non-crystalline TiO2 with 4.1 surface OH groups per square nanometer, inhibitor layer of 3-hexyne (bound by hexyne + H* → C6H11*), 1.46 nm² cell by ωB97M-V//r2SCAN+rVV10 (remark: r2SCAN+rVV10 missed its lab check on layers' densities and losses; one patch of a glass that a learned potential made; sensitive to the site) -> ΔE_rxn per added molecule, 0 → 0.7 nm⁻² -1.82 eV, ΔE_rxn per added molecule, 0.7 → 1.4 nm⁻² -1.62 eV, ΔE_rxn per added molecule, 1.4 → 2 nm⁻² -1.66 eV, ΔE_rxn per added molecule, 2 → 2.7 nm⁻² -1.45 eV, ΔE_rxn per added molecule, 2.7 → 3.4 nm⁻² -1.17 eV